At the HSE level, the arsenic-tellurium pair (As(Ga)–Te(As)) in zinc-blende gallium monoarsenide (charge 0, spin 1/2, about C3v symmetry, nucleus: As with 3 Ga at 2.44 to 2.45 Å and 1 As at 2.51 Å, 2.51 Å from the atom with the most spin, mean of 3 alike) (remark: the isotropic part lacks core polarization; in a test radical the isotropic part was over 25% off the all-electron value) shows a principal ⁷⁵As hyperfine value (smallest in size) of 96.3 MHz, a principal ⁷⁵As hyperfine value (middle in size) of 96.3 MHz and a principal ⁷⁵As hyperfine value (largest in size) of 199 MHz.